Calculated properties

GGA-PBEsol gives the As_Sb defect in Ti10Al3Sb3 (#189) (site fraction 1/6) a D(E) averaged from about 0.4 eV below to about 0.4 eV above EF of 0.856 states/eV per atom. GGA-PBEsol gives the (110) face of carbon nitride imide (HC2N3) (7.7 Å slab) a CBM depth below vacuum of 3.6 eV. GGA-PBEsol gives Pt substituting for Ir in W3Mo3RuIr (R3) (1 in 4) an energy of substitution of 0.1 eV. r²SCAN gives a (11-20)-oriented TlSbTeO6 surface (#149) (7.9 Å slab) an E_vac − E_VBM of 7.4 eV.